Simulation summary

## MgW3N6 in R3m, no. 160
r2SCAN results
density: 11.44 g cm⁻³
formation energy with respect to competing phases: 62 meV/atom
atomization energy per atom: 6.08 eV atom⁻¹

## MnSe in P4/nmm, no. 129
r2SCAN results
density: 4.49 g cm⁻³
atomization energy per atom: 3.78 eV atom⁻¹
measured: MnSe (Fm-3m): cohesive energy 680 kJ/mol, or 3.52 eV per atom (heats of formation); MnSe (cubic, Fm-3m): density 5.45 g/cm³ (298 K)